Simulation summary

At the r2SCAN+rVV10 level, the LaAgTeS (0001) surface (R-3m, no. 166) (top layer Ag, then Te) shows a filled surface-state level above E_v of 0.34 eV and a mean in-plane tensile surface stress of -1.0 N/m.
At the r²SCAN level, a random alloy of V3.833Ti1.167Te4 (I4/m, no. 87) (remark: The cell didn't keep the structure that is given, since the atoms of one kind of site moved 0.19 Å together and it was strained by 4%, so its values are those of a distorted form) shows a cell volume per atom of 22.3 A^3/atom.
According to r2SCAN with HSE06 band edges, Si on the B site (Si_B) in huntite-type NdGa3(BO3)4 (site 9e at 0.44 0 0.5) (remark: further charges may be stable; 4f levels left out) has a (+/-) level relative to the valence band maximum of 4.92 eV and a (+/-) level's depth below the conduction band minimum of 1.73 eV.
According to HSE06, a native O interstitial (O_i) in scandium tungsten oxide Sc2WO6 (P42/mnm, no. 136) (remark: further charges may be stable) has a (0/2-) level relative to the valence band maximum of 2.18 eV and a (0/2-) level's depth below the conduction band minimum of 1.75 eV.
According to r2SCAN with HSE06 band edges, F on the O site (F_O) in barium calcium tungsten oxide Ba2CaWO6 (I4/m, no. 87) (site 8h at 0.24 0.3 0) (remark: further charges may be stable) has a (+/0) level relative to the valence band maximum of 3.79 eV and a donor ionization energy (+/0) of 0.54 eV.
At the r²SCAN level, a neutral vacant O site (Va_O) in scheelite HfGeO4 (O-rich) shows a ΔE_f of 4.49 eV.
At the HSE06 level, the Y2MgSe4 spinel (111) surface (top layer a half layer of Y, then Mg, from the bulk band edges) shows an ionization energy of 5.46 eV.
At the r²SCAN level, a (011) slab of Y-Rh-Ir compound YRhIr (Imma, no. 74) (top layer Rh, then Y) shows a work function of 3.19 eV.
According to r2SCAN with HSE06 band edges, Fe on the Mg site (Fe_Mg) in Mg2GeS4 (Pnma, no. 62) (site 4a at 0 0 0) has a number of unpaired electrons per defect of charge +1 of 5, a number of unpaired electrons per defect of charge 0 of 4 and a number of unpaired electrons per defect of charge -1 of 3.
According to r²SCAN, the Mn2Fe(CN)6 (10-10) surface (P-31m, no. 162) (top layer 2 N, then Mn) has a surface LUMO depth below the bulk conduction band minimum of 0.11 eV and a mean in-plane tensile surface stress of -0.2 N/m.
At the r²SCAN level, a (110) slab of La-In compound La3In5 (Cmcm, no. 63) (top layer a half layer of In, then La) shows an outward relaxation of surface In atoms relative to the slab center of -0.38 Å.
At the r2SCAN with HSE06 band edges level, Sn on the In site (Sn_In) in stannite-type CuZn2InSe4 (in the growth that favours it most) shows a formation energy (charge +1, Fermi level at VBM) of -0.36 eV, a formation energy (charge 0, Fermi level at VBM) of 0.85 eV and a formation energy (charge -1, Fermi level at VBM) of 2.41 eV.